DFT results

r²SCAN run on GaHf₄GeB₂ (P-6m2, No. 187) finished: E_form = -0.6 eV/atom
MACE-MPA-0 (machine-learned potential) run on ordered ScAs₀.₅Sb₀.₅ (Imma, No. 74) finished: E_form = -1.1 eV/atom
LDA run on AgMnHf (I4mm, No. 107) finished: E_form = 0.2 eV/atom
PET-OMat-S (machine-learned potential) run on Fe₃B₂ (P4/mbm, No. 127) finished: E_form = -0.3 eV/atom